First-principles data

| compound | functional | remark | log10 of the forward rate constant in s⁻¹ at 200 °C, per site at unit coverages | log10 of the forward rate constant in s⁻¹ at 300 °C, per site at unit coverages | log10 of the forward rate constant in s⁻¹ at 400 °C, per site at unit coverages | log10 of the site-normalized backward rate constant in s⁻¹ at unit coverages, 300 °C |
|---|---|---|---|---|---|---|
| step in which adsorbed CHCHCCHCHCHCCH and adsorbed O react to give adsorbed CHCHCCHCHCHCC and adsorbed OH on Rh(100) | harmonic transition-state theory on optB88-vdW//rev-vdW-DF2 | the same calculation in rev-vdW-DF2 missed its lab check on barriers | 0.3 | 2.5 | 4.1 | 4.5 |